DFT results

Crystal & Space group & System & Theory & Remark & ΔH$_{f}$ [eV atom⁻¹] \\
\hline
tetragonal HfMn$_{4}$Ti$_{6}$Zr & No. 139 & - & BEEF-vdW & - & -0.2 \\
hexagonal GeMn$_{3}$Nb$_{2}$ & No. 194 & - & PET-OMat-S (machine-learned potential) & - & -0.3 \\
YAu6Al & C2/m & - & DFT-PBEsol & - & -0.5 \\
LaZrAs & P4/nmm & - & PET-MAD-S 1.6 (machine-learned potential) & - & -1.2 \\
monoclinic B$_{2}$C$_{2}$FeMn$_{3}$ & No. 6 & - & MACE-MPA-0 (machine-learned potential) & doubtful: it relaxed to a cell whose proportions differ from the given one's by over 8% & -0.1 \\
tetragonal Ga$_{3}$Mn & No. 136 & - & DFT-PBEsol & - & -0.2 \\
Sc4AgAuHgAl & C2/m & - & r2SCAN+D3(BJ) & doubtful: it includes the strain energy of another functional's geometry & -0.6 \\
monoclinic Ga$_{5}$InSe$_{5}$Te & No. 8 & - & PET-OMat-S+D3(BJ) (machine-learned potential) & - & -0.5 \\
Sb2SSeI2 & Pm & sheet, 1 layer & HSE06+D3(BJ) & doubtful: it includes the strain energy of another functional's geometry & -0.4 \\
tetragonal BiTeU & No. 129 & - & DFT-PBEsol & - & -0.3 \\
tetragonal Mg$_{5}$Zr$_{4}$ & No. 139 & - & DFT-PBEsol & - & 0.0 \\
monoclinic BaCs$_{2}$Hg$_{2}$S$_{4}$ & No. 12 & - & AM05 & doubtful: it includes the strain energy of another functional's geometry & -1.0 \\